Computed values

Task: estimate the DFT (LDA) result for a (11-20) slab of trigonal Sr3SSe2 (space group P-3m1) (4.3 Å thick) (remark: doubtful: it includes the strain energy of another functional's geometry).
Answer: surface energy γ 0.81 J/m2

Q: What does PET-OMat-S (machine-learned potential) give for the (110) surface of CaYAgAl (space group F-43m) (12.8 Å film)?
A: The surface energy γ is 0.77 J/m2.

Q: What does r²SCAN+SOC give for the (110) surface of Y3Au2Ga (space group P4/mmm) (10.0 Å film) (remark: doubtful: it includes the strain energy of another functional's geometry)?
A: The surface energy γ is 1.08 J/m2.

Task: estimate the DFT-PBEsol result for the (001) surface of HfPd8Al2 (space group Immm) (6.1 Å film).
Answer: surface energy γ 1.79 J/m2